Computed values

amorphous InGaZnO4 of low density (5.24 g/cm³), O atom (of a hydroxyl; neighbours Ga at 1.87 Å (which has 4 O), Zn at 2.01 Å (5 O); H at 0.968 Å; 0.97 Å from the defect) at interstitial H (charge -1; as a hydroxyl; nearest metals Ga at 2.4 Å, Zn at 2.5 Å, Ga at 2.6 Å, Zn at 2.6 Å and Zn at 3.0 Å) / r²SCAN (remark: not checked against measurements; a learned potential made the glass; metals trap two of the electrons, and in HSE06 such forms are almost never as stable as charge +1; includes a lasting rearrangement of the glass; without the cell's charged background, about 0.2 eV higher per unit of positive charge; with the core hole its sign may differ) / ΔEB(O 1s, initial state) with respect to the pristine-film O average: 0.16 eV / O 1s binding energy shift in the initial-state approximation, relative to the same atom without the defect: 0.34 eV
α-Al2O3, palladium dopant on an aluminum site, M_tot = 0 μ_B at q = +1, M_tot = 1 μ_B at q = 0 / r²SCAN / mass-weighted lattice relaxation ΔQ between the +1 and 0 charge states: 1.33 amu^½ Å / maximum ionic displacement between the +1 and 0 charge states: 0.14 Å
C on Si's site near the interface of nitrided SiO2 on 4H-SiC(11-20), 6.8 Å into the 4H-SiC from interface 2, at a site bonded to 4 C / r²SCAN (remark: one site in one model; the same calculation in HSE06 missed its lab check) / effective electron correlation energy, U_eff, of the defect in charge state 0: 4.14 eV
Mn replacing Si at the Σ11 (113)[1-10] STGB in fluorite-structure CoSi2, one solute per 0.94 nm² of boundary area / PBEsol (remark: not checked against measurements; the fracture surfaces are metastable) / effect of solute on work of separation, per solute atom, Rice-Wang (positive = cohesion-enhancing, negative = embrittling), ground-state solute site on either fracture surface: -1.32 eV
Ge-substituted wurtzite ZnO (cation-site fraction 4.17%) with compensating cation vacancies (cation-site fraction 4.17%), stress-free, Zn44Ge2O48 SQS supercell, one configuration / r2SCAN+rVV10 / average Bader charge of Zn: 1.29 e / average Bader charge of Ge: 2.42 e / average Bader charge of O: -1.29 e
wurtzite AlN with In on 16.7% of the cation sites, with the dopants filling whole columns along c, stress-free, Al40In8N48 cell / HSE06 (remark: this method missed its lab check) / calculated bandgap (counting any defect levels): 4.30 eV
Ru substituting for Al at the Σ3 (111)[1-10] symmetric tilt grain boundary in CsCl-type RuAl, one antisite atom per 0.62 nm² / RPBE (remark: not checked against measurements) / ΔE_seg for the lowest-energy segregation site, bulk RuAl substitutional reference (negative = attractive): -0.52 eV
tetragonal P42/nmc ZrO2 with Lu and Ta substituting 12.5% and 12.5% of the cations, respectively, stress-free, Zr24Lu4Ta4O64 SQS supercell, one configuration / PBEsol (remark: not checked against measurements) / shortest lattice parameter of the pseudocubic cell: 5.082 Å / intermediate axis length of the pseudocubic unit cell: 5.098 Å / longest pseudocubic lattice parameter: 5.170 Å
β-Ga2O3 [C2/m], Te on O's site, on the O site with 3 Ga neighbours at a mean 1.91 Å, net spin 0 μB at charge +2 and 1 μB at charge +1 / HSE06 (remark: a lower electronic state was found; one charge is never the lowest (negative U); one vibration describes it poorly; such barriers missed their lab check, and real ones can be far lower) / nonradiative electron capture barrier in the Marcus approximation, charge state +2 before capture: 0.00 eV
N segregated at the Σ9 (114)[1-10] symmetric tilt grain boundary in fcc Rh, lowest-energy site, one solute atom per 1.23 nm² / r²SCAN / nearest Rh neighbor distance of the N solute: 1.88 Å / Bader charge of the N solute: -0.79 e / Voronoi volume of the N solute: 10.2 Å³
AuAl [P21/m], Al vacancy, cell with β = 92° / r²SCAN (remark: not checked against measurements; the path runs obliquely to this direction) / migration volume across (100): 4.8 Å³ / Vineyard jump attempt frequency through the (100) plane: 7.4 THz / modulus of the imaginary mode frequency at the saddle, across (100): 1.5 THz
gas-phase dissociative electron attachment e⁻ + EtC≡CEt → CH3CH2CC⁻ + C2H5, parent molecule: 3-hexyne / B2GP-PLYP-D3(BJ)//ωB97X-D3(BJ) (remark: not checked against measurements) / 0 K thermochemical threshold energy: 2.51 eV
cubic Li2Ca [#227], geometry optimized at the r²SCAN level / HSE06 / Fermi velocity averaged over the Fermi surface: 8.64 ×10⁵ m/s
gaseous MoCl(PMe3)2⁺, quintet, cation of: chlorobis(trimethylphosphine)molybdenum / ωB97X-D3(BJ) / energy of zero-point vibrations: 6.324 eV
layered hexagonal (held flat) AlN with In on 33.3% of the cation sites, clamped to the wurtzite phase's (0001) plane at 0% biaxial strain, one quasi-random Al32In16N48 cell / LDA (remark: not checked against measurements) / energy relative to the wurtzite film: 513.2 meV per formula unit
rocksalt NiH / PBEsol / a-axis lattice constant: 3.671 Å; vs experimental value: a = 3.725 Å (β, fcc)